We ran r2SCAN ΔSCF on r2SCAN+rVV10 geometries on a C atom (in C5H14InO; bonded to 3 H and C; one of 2 alike) of reacted InMe2(OiPr) (turned into C5H14InO (with H from the slab, on O)) on α-cristobalite SiO2(101) with 4.9 single silanols per nm² (coverage 0.61 per nm²) (remark: not checked against measurements; other products may be lower) and found that its core-level C 1s binding-energy shift (relative to C bonded to 3 H and C in gaseous InMe2(OiPr), a mean over 2 such atoms) is 0.72 eV, its initial-state part of the C 1s shift (relative to C bonded to 3 H and C in gaseous InMe2(OiPr), a mean over 2 such atoms) is 1.30 eV and its final-state (screening) part of the C 1s shift (relative to C bonded to 3 H and C in gaseous InMe2(OiPr), a mean over 2 such atoms) is -0.58 eV.

When a C atom (bonded to 3 H and N; C-N 1.46 Å) of intact adsorbed Hf(NMe2)4 on amorphous Si3N4 with 4.3 NH2 and 4.3 NH per nm² (coverage 0.86 per nm²) is calculated with r2SCAN ΔSCF on r2SCAN+rVV10 geometries (remark: not checked against measurements; one small patch, and a learned potential made the glass; the surface is metastable, as it has a lower form; a bond of the surface opens), the C 1s CLS referenced to C bonded to 3 H and N in free Hf(NMe2)4, average of 8 like atoms is -1.67 eV, the ΔEIS(C 1s) relative to C bonded to 3 H and N in gaseous Hf(NMe2)4, averaged over 8 such atoms is -0.58 eV and the screening contribution to the C 1s CLS relative to gas-phase TDMAHf (C bonded to 3 H and N, averaged over 8 such atoms) is -1.09 eV.